Computed values

- rutile germanium dioxide, rhodium-on-germanium substitution (RhGe), charge 0, spin 1/2, about D2h symmetry, nucleus: Ge with 6 O at 1.86 to 1.91 Å, 3.45 Å from the atom with the most spin, mean of 4 alike: r2SCAN on HSE06 geometries ⁷³Ge quadrupolar coupling constant 16.4 MHz, spin density integrated over the atom's Voronoi cell -0.001 electrons